At the PBE level, the (11-20) surface plane of greenockite (cadmium sulfide) (film thickness 8.4 Å) shows an average nearest-neighbor distance ⟨d_NN⟩ of 2.497 Å, a slab thickness between the outermost nuclei of 6.587 Å and a smallest interatomic separation of 2.468 Å.